Relaxed structures from a DFT study of C on Hf's site near the interface of monoclinic HfO2(001) on amorphous SiO2

They can include metastable forms and reference structures, such as a clean host or a free molecule. Learned potentials proposed many of the starting structures, and made any amorphous part.

A periodic cell (CHf49O178Si39, charge -4), relaxed in r2SCAN:
267
Lattice="11.4649 0 0 0.1224 11.5557 0 0 0 26.6217" pbc="T T T"
O 10.582 1.868 0.096
O 1.075 6.707 0.116
O 2.883 8.787 0.084
O 7.947 8.889 0.075
O 3.549 11.375 0.098
O 0.551 4.086 0.168
C 4.96 6.848 0.256
O 6.27 4.267 0.361
O 9.639 5.319 0.441
O 2.775 2.321 0.516
O 0.554 9.268 0.575
O 7.465 0.202 0.689
Hf 5.659 11.395 0.768
Hf 9.959 9.012 0.965
Hf 0.814 2.241 1.308
Hf 7.889 4.464 1.293
Hf 9.15 0.768 1.42
Hf 4.777 3.26 1.488
Hf 6.666 7.87 1.503
Hf 0.197 5.645 1.611
Hf 2.409 10.057 1.575
O 1.205 0.324 1.798
O 8.334 2.631 1.827
O 3.602 4.765 1.837
O 5.806 9.616 1.804
O 10.562 7.35 1.969
O 5.531 1.424 2.408
O 7.678 6.174 2.384
O 10.095 10.648 2.398
O 0.895 3.761 2.613
O 3.181 8.516 2.733
O 8.485 8.638 2.664
O 3.95 10.998 2.722
O 10.798 1.735 2.759
O 6.329 3.987 2.864
O 1.554 6.263 2.939
O 10.232 5.092 3.173
O 8.171 0.542 3.321
O 3.552 2.778 3.287
O 1.137 9.742 3.279
O 5.813 7.519 3.387
Hf 2.676 4.63 3.615
Hf 7.141 2.25 3.723
Hf 9.438 6.974 3.677
Hf 4.794 9.292 3.727
Hf 0.317 11.541 3.677
Hf 3.981 1.006 4.061
Hf 1.763 7.944 4.137
Hf 8.626 10.254 4.088
Hf 10.856 3.371 4.175
Hf 6.279 5.684 4.163
O 1.928 0.752 4.43
O 6.622 10.035 4.433
O 8.849 3.029 4.515
O 4.318 5.354 4.532
O 11.156 7.586 4.538
O 5.867 1.283 5.072
O 1.299 3.631 5.134
O 8.183 5.926 5.077
O 10.508 10.549 5.057
O 3.662 8.219 5.218
O 4.338 10.695 5.346
O 11.131 1.467 5.354
O 6.586 3.754 5.401
O 8.897 8.39 5.355
O 2.053 6.112 5.46
O 1.336 8.981 5.927
O 3.592 1.996 5.952
O 10.477 4.403 5.961
O 5.938 6.605 6.031
O 8.253 11.252 5.96
Hf 1.579 1.741 6.291
Hf 10.818 8.627 6.324
Hf 6.25 10.951 6.303
Hf 8.456 4.015 6.363
Hf 3.901 6.349 6.397
Hf 9.861 0.432 6.729
Hf 5.316 2.735 6.75
Hf 0.772 5.071 6.775
Hf 7.674 7.34 6.778
Hf 3.089 9.64 6.759
O 8.931 2.215 7.125
O 4.345 4.516 7.144
O 6.684 9.114 7.092
O 2.117 11.434 7.056
O 11.291 6.867 7.213
O 6.18 1.02 7.685
O 1.641 3.354 7.726
O 10.857 10.271 7.657
O 8.564 5.645 7.753
O 3.979 7.945 7.801
O 4.752 10.499 7.943
O 0.093 1.292 7.957
O 6.984 3.615 7.987
O 9.323 8.194 8.022
O 2.427 5.918 8.057
O 1.977 9.287 8.521
O 8.855 0.103 8.59
O 4.262 2.436 8.57
O 11.189 4.753 8.634
O 6.639 7.05 8.654
Hf 5.646 8.799 8.946
Hf 1.059 11.11 8.876
Hf 7.872 1.863 9.035
Hf 3.306 4.206 8.98
Hf 10.212 6.513 9.063
Hf 4.698 0.595 9.299
Hf 0.163 2.914 9.371
Hf 7.102 5.207 9.409
Hf 9.373 9.821 9.363
Hf 2.477 7.544 9.459
O 2.684 0.211 9.684
O 9.638 2.647 9.704
O 7.385 9.52 9.72
O 5.03 4.983 9.809
O 0.502 7.127 9.923
O 11.259 10.105 10.228
O 6.544 0.708 10.258
O 2.054 3.14 10.324
O 8.939 5.459 10.43
O 4.393 7.723 10.411
O 7.133 3.476 10.506
O 5.119 10.186 10.533
O 0.425 0.989 10.556
O 2.758 5.591 10.657
O 9.677 7.943 10.727
O 4.331 1.562 11.097
O 2.091 8.835 11.126
O 8.974 10.89 11.174
O 11.258 3.797 11.278
Hf 2.338 1.177 11.511
Hf 9.099 3.474 11.525
O 6.666 6.131 11.514
Hf 4.689 5.88 11.61
Hf 7.057 10.415 11.617
Hf 0.099 8.256 11.706
Hf 6.266 2.144 11.777
Hf 10.736 11.53 11.848
Hf 3.84 9.436 11.907
Hf 1.534 4.519 12.026
Hf 8.412 6.948 12.289
O 7.531 8.699 12.358
O 3.029 11.119 12.394
O 5.03 3.838 12.46
O 1.421 6.909 12.62
O 11.031 9.839 12.76
O 9.691 1.597 12.916
O 2.557 2.836 12.864
O 7.249 0.54 12.988
O 3.991 7.707 13.04
O 9.296 4.884 13.053
O 5.462 10.432 13.123
O 0.7 0.631 13.17
O 7.565 3.02 13.182
O 10.443 7.035 13.153
O 3.257 5.374 13.268
Si 4.049 3.038 13.485
O 4.805 1.539 13.637
Si 2.7 6.861 13.587
Si 8.259 1.642 13.677
O 0.456 4.75 13.661
Si 10.537 5.523 13.866
Si 5.053 0.001 14.244
O 7.998 6.87 14.327
O 1.614 9.78 14.288
Si 0.825 11.239 14.454
O 3.95 3.513 14.998
O 2.316 7.35 15.104
O 3.947 10.97 15.106
O 10.803 10.981 15.118
O 8.21 1.622 15.329
O 6.107 0.205 15.458
O 10.377 5.378 15.498
Si 1.608 8.739 15.535
O 8.951 9.052 15.517
O 1.524 0.37 15.714
Si 8.161 7.623 15.704
O 11.518 8.568 15.933
Si 10.341 9.695 15.988
Si 6.886 1.359 16.249
Si 2.894 11.066 16.296
Si 4.59 3.553 16.449
O 6.723 7.918 16.387
O 5.987 2.715 16.487
O 2.411 9.553 16.709
O 4.732 5.128 16.802
Si 10.169 5.822 17.016
O 8.911 6.829 16.953
O 3.467 2.928 17.434
O 10.19 10.173 17.52
O 3.386 0.264 17.587
O 11.468 6.594 17.617
O 4.503 7.708 17.588
O 7.205 0.772 17.735
Si 6.006 8.336 17.746
Si 4.1 6.158 17.879
O 6.218 9.925 17.912
O 2.509 6.019 18.027
O 9.972 4.6 18.123
Si 3.039 1.664 18.323
O 1.462 1.686 18.663
Si 6.997 11.083 18.734
Si 1.111 6.355 18.751
Si 10.027 10.51 19.068
O 6.534 7.708 19.162
O 4.788 5.721 19.277
O 10.709 0.318 19.388
O 8.43 10.631 19.379
O 3.94 1.758 19.648
Si 10.646 4.321 19.595
O 0.601 5.111 19.659
O 1.277 7.659 19.679
Si 0.341 1.421 19.804
O 10.953 2.78 19.944
O 5.961 11.452 19.921
Si 5.992 6.466 20.043
O 10.719 9.352 19.976
O 7.225 5.46 20.251
Si 0.705 8.885 20.546
O 1.804 10.091 20.45
Si 4.784 0.855 20.678
O 9.684 4.833 20.787
O 1.134 0.967 21.163
O 3.648 0.025 21.519
O 5.73 1.851 21.51
Si 8.247 5.091 21.452
O 5.345 6.888 21.478
Si 2.175 11.223 21.575
O 7.636 3.72 22.119
O 5.055 4.294 22.097
O 0.563 8.473 22.102
Si 6.146 3.118 22.408
O 8.344 6.365 22.459
Si 5.036 5.824 22.666
O 1.748 10.6 23.015
O 3.707 6.122 23.497
Si 0.77 9.336 23.476
O 6.206 5.886 23.749
O 6.072 2.546 23.917
Si 7.553 6.751 23.859
O 10.804 9.899 23.936
O 7.279 8.313 24.115
O 10.221 0.807 24.328
O 0.133 3.033 24.468
O 8.327 10.557 24.505
O 3.581 1.582 24.639
O 1.346 8.416 24.645
O 10.879 5.5 24.749
O 1.981 4.932 24.782
Si 9.864 10.872 24.817
Si 3.502 5.374 24.943
Si 4.891 2.505 25.014
O 4.351 4.024 25.116
O 8.344 6.047 25.05
Si 11.241 1.656 25.225
Si 0.53 4.439 25.208
Si 7.324 9.507 25.274
O 1.205 0.943 25.621
Si 9.8 6.243 25.712
O 5.977 10.271 25.677
O 10.131 7.778 25.935
Si 2.804 1.117 26.008
O 3.935 6.326 26.199
O 5.989 7.156 26.213
Si 1.448 8.21 26.285
O 5.317 1.88 26.437
O 10.028 10.824 26.423

A periodic cell (CHf49O178Si39, charge -2), relaxed in r2SCAN:
267
Lattice="11.4649 0 0 0.1224 11.5557 0 0 0 26.6217" pbc="T T T"
O 10.511 1.836 0.102
O 0.55 4.051 0.097
O 1.065 6.68 0.089
O 2.908 8.699 0.116
O 3.465 11.306 0.059
O 6.161 4.13 0.206
O 7.909 8.859 0.151
O 2.79 2.284 0.475
O 9.717 5.32 0.533
O 0.579 9.254 0.536
C 4.191 5.983 0.618
O 7.411 0.148 0.742
Hf 5.612 11.251 0.734
O 5.122 6.726 0.957
Hf 9.988 9.012 0.965
Hf 7.739 4.72 1.127
Hf 0.799 2.228 1.24
Hf 4.832 3.152 1.326
Hf 9.068 0.835 1.418
O 3.719 4.999 1.361
Hf 2.425 10.036 1.533
Hf 0.225 5.63 1.586
Hf 6.871 7.733 1.657
O 5.715 9.499 1.738
O 1.198 0.315 1.766
O 8.274 2.712 1.808
O 10.65 7.366 2.016
O 5.519 1.479 2.374
O 10.099 10.697 2.399
O 0.972 3.763 2.56
O 10.819 1.773 2.744
O 7.851 6.065 2.696
O 3.211 8.528 2.736
O 8.578 8.63 2.704
O 3.98 11.05 2.67
O 6.245 4.071 2.766
O 1.677 6.242 2.914
O 3.563 2.947 3.138
O 8.182 0.6 3.342
O 10.41 5.14 3.282
O 1.159 9.744 3.27
O 5.904 7.517 3.507
Hf 7.184 2.355 3.608
Hf 4.856 9.3 3.65
Hf 0.344 11.552 3.618
Hf 9.515 6.969 3.721
Hf 2.578 4.636 3.775
Hf 4.008 1.1 3.956
Hf 10.868 3.372 4.139
Hf 1.809 7.96 4.123
Hf 8.681 10.291 4.057
Hf 6.341 5.66 4.207
O 1.96 0.82 4.375
O 6.673 10.069 4.391
O 8.877 3.092 4.512
O 4.319 5.379 4.486
O 11.25 7.568 4.596
O 5.872 1.333 5.017
O 1.324 3.657 5.124
O 10.555 10.557 5.053
O 8.264 5.938 5.228
O 3.698 8.213 5.214
O 11.172 1.473 5.346
O 4.367 10.722 5.292
O 6.62 3.785 5.38
O 8.959 8.405 5.379
O 2.075 6.076 5.47
O 3.605 2.096 5.861
O 1.392 9.007 5.926
O 8.291 11.279 5.934
O 10.526 4.365 6.008
O 5.978 6.57 6.099
Hf 6.285 10.975 6.22
Hf 1.615 1.733 6.255
Hf 8.504 4.075 6.348
Hf 10.876 8.634 6.317
Hf 3.951 6.37 6.378
Hf 9.916 0.414 6.679
Hf 5.335 2.745 6.682
Hf 3.152 9.656 6.711
Hf 0.784 5.075 6.804
Hf 7.727 7.351 6.79
O 2.171 11.46 7.038
O 8.979 2.231 7.125
O 4.38 4.525 7.149
O 6.705 9.124 7.075
O 11.331 6.87 7.26
O 6.229 1.054 7.642
O 1.668 3.358 7.723
O 10.902 10.29 7.65
O 8.606 5.656 7.833
O 4.025 7.963 7.798
O 4.795 10.536 7.913
O 0.119 1.296 7.954
O 7.032 3.639 7.995
O 9.364 8.207 8.041
O 2.469 5.927 8.068
O 8.85 0.092 8.524
O 4.284 2.418 8.529
O 2.03 9.306 8.506
O 11.181 4.722 8.668
O 6.689 7.047 8.713
Hf 7.93 1.878 8.879
Hf 5.688 8.817 8.915
Hf 1.111 11.115 8.854
Hf 3.343 4.205 8.959
Hf 10.249 6.53 9.071
Hf 4.73 0.596 9.258
Hf 9.405 9.847 9.335
Hf 0.185 2.89 9.362
Hf 7.13 5.21 9.432
Hf 2.516 7.569 9.44
O 2.731 0.243 9.676
O 7.416 9.55 9.714
O 9.654 2.45 9.872
O 5.115 4.895 9.863
O 0.55 7.126 9.93
O 6.61 0.837 10.243
O 11.28 10.128 10.208
O 2.046 3.165 10.313
O 4.443 7.735 10.41
O 0.483 0.992 10.546
O 7.351 3.297 10.535
O 8.98 5.402 10.457
O 5.155 10.231 10.503
O 2.841 5.593 10.642
O 9.706 7.926 10.74
O 4.342 1.614 11.074
O 2.125 8.866 11.113
O 8.984 10.963 11.137
O 11.275 3.856 11.281
Hf 2.341 1.203 11.515
O 6.726 6.118 11.542
Hf 9.238 3.632 11.589
Hf 4.724 5.927 11.612
Hf 7.08 10.454 11.583
Hf 0.135 8.27 11.7
Hf 6.154 2.195 11.776
Hf 10.767 11.541 11.816
Hf 3.869 9.47 11.89
Hf 1.581 4.58 12.018
Hf 8.437 7.022 12.355
O 7.555 8.756 12.365
O 3.054 11.152 12.383
O 5.025 3.84 12.488
O 1.478 6.898 12.567
O 11.017 9.852 12.722
O 9.654 1.646 12.812
O 7.217 0.666 12.879
O 2.555 2.879 12.856
O 4.016 7.745 13.029
O 7.62 3.074 13.053
O 9.387 4.919 13.123
O 5.484 10.489 13.084
O 0.699 0.653 13.152
O 10.502 7.074 13.174
O 3.312 5.406 13.262
Si 4.018 3.085 13.536
O 4.781 1.576 13.63
Si 8.256 1.703 13.642
Si 2.73 6.891 13.581
O 0.524 4.795 13.668
Si 10.629 5.589 13.934
Si 5.037 0.021 14.234
O 1.601 9.799 14.263
O 8.072 6.929 14.357
Si 0.829 11.265 14.45
O 3.92 3.545 15.041
O 2.298 7.375 15.075
O 3.948 10.974 15.089
O 10.795 11.013 15.08
O 8.197 1.673 15.272
O 6.14 0.219 15.394
O 10.459 5.419 15.545
Si 1.594 8.765 15.524
O 8.935 9.117 15.584
O 1.538 0.39 15.696
Si 8.206 7.656 15.765
O 11.503 8.602 15.915
Si 10.348 9.754 16.008
Si 6.891 1.363 16.23
Si 2.9 11.081 16.293
O 6.748 7.842 16.428
O 5.984 2.707 16.457
Si 4.595 3.562 16.489
O 2.412 9.569 16.688
O 4.781 5.126 16.839
O 8.997 6.876 16.983
Si 10.249 5.865 17.074
O 3.481 2.932 17.469
O 10.274 10.28 17.521
O 3.412 0.278 17.565
O 0.097 6.63 17.635
O 4.536 7.701 17.633
O 7.229 0.757 17.693
Si 6.045 8.312 17.786
Si 4.156 6.147 17.936
O 6.287 9.9 17.869
O 2.569 5.985 18.073
O 10.03 4.658 18.183
Si 3.055 1.656 18.347
O 1.481 1.66 18.683
Si 7.034 11.066 18.71
Si 1.184 6.379 18.792
Si 10.074 10.544 19.087
O 6.571 7.714 19.216
O 4.863 5.709 19.32
O 8.467 10.637 19.359
O 10.723 0.35 19.474
O 3.967 1.73 19.658
Si 10.7 4.364 19.663
O 0.642 5.171 19.723
O 1.376 7.707 19.672
Si 0.379 1.444 19.857
O 10.768 9.352 19.945
O 5.966 11.403 19.872
O 11.019 2.82 19.977
Si 6.06 6.456 20.101
O 7.306 5.465 20.3
Si 0.757 8.912 20.537
O 1.829 10.138 20.458
Si 4.822 0.812 20.669
O 9.742 4.852 20.868
O 1.19 1.004 21.209
O 3.693 0.011 21.543
O 5.818 1.79 21.459
Si 8.289 5.048 21.52
O 5.42 6.84 21.55
Si 2.213 11.242 21.605
O 7.693 3.649 22.135
O 5.128 4.227 22.061
O 0.604 8.476 22.084
Si 6.201 3.043 22.385
O 8.306 6.259 22.608
Si 5.039 5.734 22.678
O 1.766 10.602 23.035
O 3.625 5.965 23.383
Si 0.801 9.319 23.467
O 6.067 2.437 23.88
O 6.106 5.778 23.877
O 10.825 9.839 23.945
Si 7.483 6.587 23.996
O 10.131 0.718 24.326
O 7.165 8.127 24.303
O 11.334 2.99 24.428
O 1.813 4.725 24.526
O 8.313 10.38 24.491
O 3.544 1.425 24.574
O 1.389 8.389 24.628
Si 3.32 5.156 24.765
O 10.798 5.51 24.755
Si 9.833 10.767 24.81
Si 4.85 2.364 24.927
O 4.221 3.852 24.985
Si 0.388 4.364 25.128
Si 11.116 1.609 25.213
O 8.275 5.874 25.199
Si 7.298 9.409 25.331
O 1.136 1.01 25.63
O 5.949 10.206 25.66
Si 9.757 6.218 25.778
Si 2.76 1.066 25.965
O 3.679 6.138 26.012
O 10.069 7.763 25.951
Si 1.476 8.176 26.258
O 5.266 1.752 26.369
O 9.991 10.77 26.417

A periodic cell (CHf49O178Si39, charge -1, net moment 1 μB), relaxed in r2SCAN:
267
Lattice="11.4649 0 0 0.1224 11.5557 0 0 0 26.6217" pbc="T T T"
O 10.516 1.841 0.099
O 0.549 4.055 0.103
O 1.098 6.681 0.101
O 2.924 8.716 0.119
O 7.915 8.857 0.125
O 3.487 11.329 0.069
O 6.251 4.128 0.249
O 2.811 2.302 0.494
O 9.698 5.315 0.523
C 4.28 6.019 0.516
O 0.591 9.253 0.534
O 7.423 0.181 0.712
Hf 5.629 11.281 0.721
O 5.212 6.777 0.845
Hf 10.012 9.004 0.959
Hf 0.803 2.226 1.244
Hf 7.82 4.569 1.232
Hf 4.842 3.153 1.322
O 3.829 5.054 1.262
Hf 9.104 0.791 1.397
Hf 2.428 10.043 1.538
Hf 0.234 5.628 1.58
Hf 6.858 7.811 1.646
O 1.2 0.315 1.768
O 8.32 2.699 1.804
O 5.769 9.55 1.777
O 10.654 7.357 2.015
O 5.519 1.48 2.363
O 10.103 10.684 2.401
O 0.969 3.76 2.572
O 7.795 6.102 2.609
O 10.816 1.762 2.741
O 3.216 8.527 2.732
O 8.573 8.624 2.694
O 3.974 11.048 2.684
O 6.286 4.037 2.793
O 1.686 6.221 2.915
O 3.579 2.976 3.122
O 10.362 5.116 3.243
O 8.175 0.585 3.316
O 1.161 9.742 3.271
O 5.892 7.533 3.484
Hf 0.342 11.55 3.628
Hf 7.164 2.313 3.658
Hf 9.516 6.959 3.715
Hf 4.838 9.317 3.68
Hf 2.553 4.625 3.818
Hf 3.988 1.111 3.957
Hf 10.852 3.361 4.142
Hf 1.807 7.958 4.121
Hf 8.671 10.289 4.067
Hf 6.32 5.671 4.197
O 1.954 0.832 4.37
O 6.667 10.057 4.407
O 8.863 3.069 4.509
O 4.311 5.381 4.478
O 11.239 7.556 4.584
O 5.858 1.328 5.012
O 1.3 3.651 5.136
O 10.546 10.556 5.051
O 8.243 5.933 5.179
O 3.69 8.217 5.213
O 11.167 1.471 5.346
O 4.359 10.729 5.302
O 6.61 3.779 5.386
O 8.953 8.397 5.369
O 2.069 6.07 5.476
O 3.593 2.111 5.849
O 1.382 8.997 5.918
O 8.28 11.291 5.923
O 10.507 4.378 5.987
O 5.97 6.574 6.081
Hf 6.277 10.964 6.241
Hf 1.604 1.731 6.271
Hf 10.867 8.63 6.321
Hf 8.489 4.07 6.353
Hf 3.942 6.369 6.39
Hf 9.907 0.413 6.688
Hf 5.32 2.749 6.696
Hf 3.137 9.653 6.724
Hf 0.765 5.073 6.818
Hf 7.718 7.349 6.787
O 2.162 11.457 7.034
O 8.974 2.234 7.125
O 6.703 9.121 7.077
O 4.376 4.53 7.153
O 11.323 6.871 7.258
O 6.215 1.051 7.638
O 10.892 10.284 7.645
O 1.655 3.353 7.723
O 8.591 5.655 7.808
O 4.014 7.957 7.796
O 4.788 10.527 7.916
O 0.109 1.29 7.953
O 7.023 3.634 7.998
O 9.352 8.203 8.034
O 2.457 5.92 8.071
O 8.835 0.087 8.517
O 4.268 2.416 8.524
O 2.017 9.302 8.504
O 11.162 4.717 8.658
O 6.678 7.041 8.701
Hf 7.92 1.875 8.887
Hf 5.678 8.812 8.927
Hf 1.099 11.112 8.863
Hf 3.332 4.206 8.972
Hf 10.235 6.53 9.077
Hf 4.716 0.594 9.266
Hf 9.393 9.842 9.341
Hf 0.172 2.887 9.369
Hf 7.113 5.209 9.437
Hf 2.505 7.564 9.452
O 2.719 0.242 9.672
O 7.404 9.546 9.714
O 9.643 2.442 9.871
O 5.104 4.888 9.866
O 0.538 7.115 9.931
O 6.598 0.839 10.242
O 11.27 10.128 10.205
O 2.033 3.168 10.311
O 8.97 5.396 10.439
O 4.438 7.734 10.406
O 0.472 0.991 10.545
O 7.343 3.294 10.536
O 5.144 10.23 10.505
O 2.836 5.595 10.647
O 9.695 7.927 10.73
O 4.329 1.617 11.068
O 2.118 8.858 11.113
O 8.974 10.963 11.132
O 11.263 3.857 11.275
Hf 2.328 1.202 11.521
O 6.718 6.115 11.533
Hf 9.226 3.629 11.594
Hf 4.714 5.922 11.627
Hf 7.069 10.457 11.588
Hf 0.125 8.265 11.706
Hf 6.141 2.195 11.782
Hf 10.756 11.54 11.822
Hf 3.864 9.466 11.897
Hf 1.568 4.581 12.027
Hf 8.423 7.024 12.362
O 7.541 8.757 12.362
O 3.044 11.148 12.372
O 5.013 3.842 12.491
O 1.47 6.893 12.573
O 11.002 9.846 12.717
O 9.644 1.651 12.806
O 7.211 0.667 12.876
O 2.544 2.879 12.852
O 4.014 7.727 13.019
O 0.694 0.653 13.147
O 7.611 3.074 13.051
O 9.372 4.923 13.115
O 5.475 10.492 13.084
O 10.491 7.072 13.164
O 3.298 5.398 13.271
Si 4.005 3.084 13.541
O 4.773 1.576 13.62
Si 8.249 1.704 13.645
Si 2.723 6.887 13.589
O 0.504 4.79 13.665
Si 10.612 5.59 13.935
Si 5.032 0.025 14.238
O 1.598 9.807 14.26
O 8.068 6.931 14.353
Si 0.829 11.275 14.455
O 3.899 3.528 15.048
O 2.301 7.386 15.077
O 3.942 10.978 15.087
O 10.794 11.019 15.076
O 8.194 1.676 15.272
O 6.136 0.231 15.393
O 10.445 5.426 15.542
Si 1.593 8.776 15.525
O 8.936 9.12 15.568
O 1.539 0.404 15.694
Si 8.202 7.665 15.761
O 11.501 8.606 15.908
Si 10.346 9.757 16.003
Si 6.886 1.374 16.233
Si 2.899 11.094 16.298
O 5.983 2.721 16.449
O 6.739 7.859 16.406
Si 4.591 3.572 16.49
O 2.405 9.583 16.689
O 4.771 5.144 16.809
O 8.987 6.883 16.979
Si 10.24 5.872 17.075
O 3.491 2.952 17.489
O 10.269 10.277 17.517
O 3.417 0.296 17.562
O 0.088 6.637 17.632
O 4.534 7.715 17.623
O 7.221 0.769 17.697
Si 6.043 8.324 17.77
Si 4.153 6.16 17.916
O 6.287 9.911 17.861
O 2.567 6.002 18.06
O 10.025 4.661 18.178
Si 3.06 1.669 18.355
O 1.486 1.668 18.687
Si 7.033 11.072 18.709
Si 1.181 6.383 18.784
Si 10.073 10.546 19.084
O 6.583 7.715 19.189
O 4.871 5.71 19.293
O 8.467 10.645 19.356
O 10.728 0.349 19.466
O 3.969 1.731 19.669
Si 10.704 4.363 19.653
O 0.65 5.164 19.707
O 1.368 7.704 19.677
Si 0.378 1.446 19.855
O 10.764 9.356 19.947
O 5.964 11.399 19.875
O 11.014 2.819 19.975
Si 6.07 6.457 20.068
O 7.311 5.461 20.28
Si 0.751 8.911 20.537
O 1.829 10.134 20.465
Si 4.823 0.807 20.673
O 9.754 4.863 20.862
O 1.187 1.003 21.21
O 5.824 1.778 21.47
Si 8.296 5.053 21.499
O 5.428 6.844 21.518
O 3.692 0.011 21.552
Si 2.211 11.242 21.604
O 5.145 4.228 22.047
O 7.707 3.654 22.125
O 0.596 8.479 22.089
Si 6.217 3.044 22.369
Si 5.047 5.741 22.64
O 8.304 6.269 22.587
O 1.763 10.606 23.041
O 3.619 5.945 23.333
Si 0.809 9.317 23.467
O 6.079 2.464 23.879
O 6.094 5.816 23.859
Si 7.477 6.622 23.958
O 10.836 9.825 23.979
O 10.161 0.718 24.327
O 7.16 8.167 24.261
O 11.358 2.995 24.427
O 1.825 4.743 24.549
O 8.323 10.41 24.496
O 3.553 1.456 24.583
O 1.406 8.384 24.628
Si 3.337 5.172 24.732
O 10.793 5.504 24.757
Si 9.848 10.776 24.813
Si 4.864 2.39 24.92
O 4.247 3.884 25.026
Si 0.396 4.371 25.131
Si 11.134 1.618 25.212
O 8.258 5.947 25.189
Si 7.302 9.426 25.306
O 1.154 1.033 25.657
O 5.955 10.216 25.667
Si 9.746 6.216 25.766
O 3.735 6.204 25.942
Si 2.779 1.088 25.976
O 10.088 7.752 25.971
Si 1.497 8.178 26.254
O 5.284 1.781 26.367
O 9.994 10.781 26.43
